DFT results

Calculations on AmCs₈O₆ (R3̄) with r²SCAN+rVV10 yield a magnetization M of 0.00 μ_B/atom.
With r²SCAN+U, we obtain for CuMgAs2O7 (P21/c) a magnetization M of 0.00 μ_B/atom.
With DFT-r2SCAN, we obtain for K2Sr2NpO6 (C2/m) a magnetization M of 0.09 μ_B/atom.
Calculations on MgCuBaF₇ (P2₁/c) with DFT-r2SCAN yield a magnetization M of 0.00 μ_B/atom.
With DFT-r2SCAN, we obtain for ZnCo₂Mo (P4/mmm) a magnetization M of 0.00 μ_B/atom.
With DFT-r2SCAN, we obtain for CaCuGe (P63/mmc) a magnetization M of 0.11 μ_B/atom.
Calculations on Ca₁₁Ba (P6/mmm) with DFT-r2SCAN yield a magnetization M of 0.00 μ_B/atom.
With r²SCAN+rVV10, we obtain for UTl₂KTe₄ (P2/m) a magnetization M of 0.23 μ_B/atom.
With DFT-r2SCAN, we obtain for Y₂GdN₃ (P3̄m1) a magnetization M of 1.17 μ_B/atom.
Calculations on NbF₄ (I4/mmm) with r²SCAN+rVV10 yield a magnetization M of 0.00 μ_B/atom.
Calculations on PdK₄O₄ (I4/m) with DFT-r2SCAN yield a magnetization M of 0.22 μ_B/atom.
Calculations on SrSc4 (I4/mmm) with DFT-r2SCAN yield a magnetization M of 0.00 μ_B/atom.
Calculations on GaCo₂Ge (P4/mmm) with DFT-r2SCAN yield a magnetization M of 0.36 μ_B/atom.
With r²SCAN+U, we obtain for NpMgCa₂O₆ (P2₁/c) a magnetization M of 0.10 μ_B/atom.
Calculations on Cu₂Pd₃Co (P4/mmm) with DFT-r2SCAN yield a magnetization M of 0.00 μ_B/atom.
Calculations on RbUBr5 (C2/c) with r²SCAN+U yield a magnetization M of 0.00 μ_B/atom.